HSE06 hybrid DFT run on monoclinic cadmium tetraphosphide (space group P2_1/c, no. 14), constrained to the MgP4 lattice finished: calculated E_gap = 0.80 eV [experimental value: unstrained CdP4 (monoclinic, P21/c): band gap = 1.0 eV]
DFT (PBEsol) run on tetragonal LiMg2AlTe4 (space group I-42m, no. 121), pressure: 1.5 GPa finished: atomic volume = 30.2 Å³ per atom
PET-OMAD-S (machine-learned potential) run on tetragonal TaPt2Cu (space group I4/mmm, no. 139) finished: C44 = 110.2 GPa, Poisson's ratio (Voigt–Reuss–Hill average) = 0.333, vL (polycrystal) = 4.460 km/s, isotropic aggregate VS = 2.231 km/s, Debye temperature from elastic constants = 304.9 K
r2SCAN meta-GGA run on tetragonal LaPdGeP (space group P4/nmm, no. 129) finished: formation energy per atom = -1.08 eV/atom
PET-MAD-S 1.6 (machine-learned potential) run on monoclinic Cs2RbIr3S6 (space group Cm, no. 8) finished: atomic volume = 22.1 Å³ per atom
rSCAN run on tetragonal YScIn2N4 (space group I4/mmm, no. 139) (remark: doubtful: it includes the strain energy of another functional's geometry) finished: formation energy per atom = -0.94 eV/atom
MEAM (force field) run on tetragonal Fe4Al3 (space group I4/mmm, no. 139) finished: C11 = 132.3 GPa, C12 = 155.1 GPa, C13 = 99.71 GPa, C33 = 172.1 GPa, C44 = 66.79 GPa
MACE-MPA-0 (machine-learned potential) run on tetragonal ZrCdIn2 (space group P4/mmm, no. 123) (remark: without LO-TO splitting) finished: top zone-centre optical mode = 166 1/cm